Computed values

With r2SCAN meta-GGA, we obtain for a (211)-oriented bcc Mo surface annealed after dosing with 8.2 H atoms per nm² at random positions (ensemble average over 2 supercells, each 146 Å² in surface area) (remark: not checked against measurements) a k∥-conserving fraction of electron reflection of 0.62 and a fraction of electrons undergoing interband reflection of 0.31.
With r2SCAN meta-GGA, we obtain for fluorite CoSi2(110) under a thin melt-quenched Al2O3 layer (layer of 50 atoms per nm², mean of 2 samples, 120 Å² surface cell) (remark: not checked against measurements; a learned potential made the layer; the bare face reconstructs in this cell) a k∥-conserving fraction of electron reflection of 0.35 and a fraction of electrons undergoing interband reflection of 0.51.
With r2SCAN meta-GGA, we obtain for ruthenium (101̄0) surface (hcp) with one sulfur adatom in each surface cell (slab cut with the second layer 0.78 Å beneath the top one, 92 Å² in-plane cell) (remark: not checked against measurements) a k∥-conserving fraction of electron reflection of 0.76 and a fraction of electrons undergoing interband reflection of 0.55.
With r2SCAN meta-GGA, we obtain for CsCl-type RuSi(110) with one adsorbed O atom per cell (96 Å² surface cell) (remark: not checked against measurements; a wider cell would probably scatter more) a k∥-conserving fraction of electron reflection of 0.92 and a fraction of electrons undergoing interband reflection of 0.19.
With r2SCAN meta-GGA, we obtain for Cl/W(100) (bcc) with one Cl adatom per cell (periodic surface cell of 161 Å²) (remark: not checked against measurements; the bare face reconstructs in this cell) a k∥-conserving fraction of electron reflection of 0.80 and a fraction of electrons undergoing interband reflection of 0.30.
With r2SCAN meta-GGA, we obtain for fcc Cu(100) with a H coverage of 7.8 atoms/nm², randomly deposited and annealed (ensemble average over 2 supercells, each 102 Å² in surface area) (remark: not checked against measurements; the samples are probably one ordered structure) a k∥-conserving fraction of electron reflection of 0.34 and a fraction of electrons undergoing interband reflection of 0.00.
Calculations on MnP-type PdSi(010) roughened by a half-monolayer strip of its own atoms between two straight steps (step separation ~12.3 Å, 137 Å² surface supercell) with r2SCAN meta-GGA (remark: not checked against measurements) yield a k∥-conserving fraction of electron reflection of 0.41 and a fraction of electrons undergoing interband reflection of 0.42.
Calculations on Si-terminated fluorite NiSi2(111) under a thin melt-quenched Ta layer (capping layer with 26 atoms per nm², sample mean (N = 2), cut leaving 0.78 Å from the top plane to the (Ni) plane just below, surface cell A = 151 Å²) with r2SCAN meta-GGA (remark: not checked against measurements; a learned potential made the layer; so thin a layer can crystallize, which makes the result depend on the cell) yield a k∥-conserving fraction of electron reflection of 0.53 and a fraction of electrons undergoing interband reflection of 0.37.
Calculations on D513 Cu2Al3(11-20) with 7.8 O atoms per nm², deposited at random and annealed (mean of 2 samples, 142 Å² surface cell) with r2SCAN meta-GGA (remark: not checked against measurements; a wider cell would probably scatter more) yield a k∥-conserving fraction of electron reflection of 0.49 and a fraction of electrons undergoing interband reflection of 0.30.
Calculations on C54 TiSi2(001) with one adsorbed Ru atom per cell (157 Å² surface cell, with a the shortest axis and c the longest) with r2SCAN meta-GGA (remark: not checked against measurements; the bare face reconstructs in this cell; includes a change of the whole surface's reconstruction) yield a k∥-conserving fraction of electron reflection of 0.31 and a fraction of electrons undergoing interband reflection of 0.52.
Calculations on Pnma Rh2Si(010) roughened by a half-monolayer strip of its own atoms between two straight steps (step separation ~14.7 Å, 161 Å² surface supercell) with r2SCAN meta-GGA (remark: not checked against measurements) yield a k∥-conserving fraction of electron reflection of 0.49 and a fraction of electrons undergoing interband reflection of 0.52.
Calculations on L12 Al3Zr(111) under a thin melt-quenched TiN layer (surface cell of 116 Å², layer of 43 atoms/nm², ensemble average over 2 samples) with r2SCAN meta-GGA (remark: not checked against measurements; a learned potential made the layer; so thin a layer can crystallize, which makes the result depend on the cell; a wider cell would probably scatter more; a lower electronic state was found but not used) yield a k∥-conserving fraction of electron reflection of 0.49 and a fraction of electrons undergoing interband reflection of 0.24.
With r2SCAN meta-GGA, we obtain for MnP-type NiSi(010) with random on-lattice roughness from 0.25 ML of self-adatoms (ensemble average over 2 supercells, each 114 Å² in surface area) (remark: not checked against measurements) a k∥-conserving fraction of electron reflection of 0.39 and a fraction of electrons undergoing interband reflection of 0.63.
Calculations on fcc Rh(100) substrate with a thin melt-and-quench SiC coating (surface cell of 116 Å², layer of 43 atoms/nm², ensemble average over 2 samples) with r2SCAN meta-GGA (remark: not checked against measurements; a learned potential made the layer) yield a k∥-conserving fraction of electron reflection of 0.62 and a fraction of electrons undergoing interband reflection of 0.33.
With r2SCAN meta-GGA, we obtain for face-centred cubic aluminum (100) surface carrying one oxygen adatom per surface cell (periodic surface cell of 128 Å²) (remark: not checked against measurements) a k∥-conserving fraction of electron reflection of 0.76 and a fraction of electrons undergoing interband reflection of 0.03.
Calculations on Si-terminated fluorite NiSi2(111) with 7.3 N atoms per nm², deposited at random and annealed (mean of 2 samples, cut with its top layer 0.78 Å above the next (Ni) layer, 151 Å² surface cell) with r2SCAN meta-GGA (remark: not checked against measurements) yield a k∥-conserving fraction of electron reflection of 0.62 and a fraction of electrons undergoing interband reflection of 0.36.